- IrAg7 [Fm-3m, no. 225], at 3 GPa: optB86b-vdW density of states within about 0.2 eV of the Fermi level 0.401 states/eV per atom
- C6H8Al2O4 [P-1], +2% uniaxial strain along [001], other dimensions held: rVV10 calculated smallest direct gap 3.398 eV
- ordered ScSe0.2S0.8 [Immm, no. 71]: DFT (r2SCAN) bulk modulus 102 GPa
- C20H8Cl2Mn2O8S2 [P-1, no. 2]: r2SCAN+rVV10 energy of formation -0.4 eV/atom